Calculated properties

crystal	symmetry	case	functional	remark	surface energy [J/m²]
Cd7BeIn16Br32	C2/m	(110) surface	r2SCAN	perhaps lowered by a distortion	0.07
potassium gallium germanide KGaGe	P6_3/mmc, no. 194	(11-23) facet	r2SCAN	-	0.59
AgGaTeSe	Cc	(110) surface	r2SCAN+rVV10	-	0.44
strontium iridium oxide Sr4Ir6O19	I23, no. 197	(211) facet	PBEsol	-	1.17
Tm8Pb15GeSb8O48	P1, no. 1	(011) facet	r2SCAN	-	0.83
Bi6MoO12	R-3	(14-50) surface	r2SCAN	-	0.28
Co2CrGa	Fm-3m	(210) surface	r2SCAN	-	2.43
aluminum tantalum oxide AlTa2O6	P4_2/mnm, no. 136	(110) facet	PBEsol	-	0.81
Y2GeAs	Cmcm, no. 63	(101) facet	r2SCAN	-	0.85
silver palladium platinum sulfide AgPd2PtS4	P4_2/m, no. 84	(120) facet	r2SCAN	-	0.79
Zr3Pr2O8Br2	Pbcn, no. 60	(010) facet	r2SCAN	-	0.58
Sc6Rh2Al intermetallic	Immm, no. 71	(110) facet	r2SCAN	-	1.43
Cs2GeSe3	C2/m	(110) surface	r2SCAN+rVV10	perhaps lowered by a distortion	0.23
KPd3Hg2 intermetallic	P6/mmm, no. 191	(30-31) facet	r2SCAN	-	0.82
AlV2O4	Fd-3m	(101) surface	r2SCAN	-	2.22
Ti2AuAl intermetallic	P4/mmm, no. 123	(100) facet	r2SCAN	-	1.80
Ta2Be3 intermetallic	Cmcm, no. 63	(131) facet	r2SCAN	-	3.03
Li2CaAu3 intermetallic	P6_3/mmc, no. 194	(10-10) facet	r2SCAN	-	0.79
spinel Rh2MnO4	-	(310) facet	r2SCAN+U	-	1.81
Fe13Co3 intermetallic	Pm-3m, no. 221	(110) facet	r2SCAN	-	2.60
lanthanum nickel oxide La2NiO4	I4/mmm, no. 139	(103) facet, non-spin-polarized	r2SCAN	-	0.91
sodium rhodium selenide NaRhSe2	R-3m, no. 166	(10-17) facet	r2SCAN+rVV10	-	0.73
orthorhombic zinc monoarsenide	-	(001) facet	r2SCAN+rVV10	-	0.71
lanthanum cadmium oxide LaCdO	P4/nmm, no. 129	(102) facet	r2SCAN	-	0.62
cesium lanthanum vanadium oxide Cs3LaV2O8	P-3m1, no. 164	(0001) facet	r2SCAN	-	0.28
Cu3Au-type Pt3Sc	-	(211) facet	r2SCAN	-	2.23
barium titanium oxide Ba2Ti5O9	P4/mmm, no. 123	(100) facet	r2SCAN	-	1.08
La2IrCu3 intermetallic	R-3m, no. 166	(10-11) facet	r2SCAN	-	0.94
In7Ag16SbB8S32	I-4, no. 82	(101) facet	r2SCAN	-	0.38
Pb3BiP3O12	Cc, no. 9	(001) facet	r2SCAN	-	0.64
YPd4Si2	P42/mnm	(211) surface	r2SCAN	-	1.46
lanthanum gallium silicide La6GaSi2	Immm, no. 71	(100) facet	r2SCAN+rVV10	-	1.05